[CCSD(T)//ωB97X-D3(BJ)] gas-phase electron-impact dissociative ionization SiH₃(NSi₂H₆) + e⁻ → H⁺ + SiH₂(NSi₂H₆) + 2e⁻ (remark: not checked against measurements): thermochemical threshold energy at 0 K = 17.48 eV
[PBE0-D3(BJ)//ωB97X-D3(BJ)] gas-phase EI fragmentation Si(NH₂) + e⁻ → [NH₂]⁺ + Si + 2e⁻ (remark: not checked against measurements): thermochemical threshold energy at 0 K = 15.44 eV
[r²SCAN-D4//ωB97X-D3(BJ)] gas-phase dissociative electron attachment e⁻ + APTES → CH3CH2OSi(CH2CH2)(OCH2CH3)2⁻ (rearranged) + CH2NH2, parent molecule: (3-aminopropyl)triethoxysilane (remark: not checked against measurements): thermochemical threshold energy at 0 K = 2.50 eV
[PBE0-D3(BJ)//ωB97X-D3(BJ)] gas-phase dissociative electron attachment e⁻ + SnCl3(StBu) → SnCl2(StBu)⁻ + Cl (remark: not checked against measurements): thermochemical threshold energy at 0 K = 0.08 eV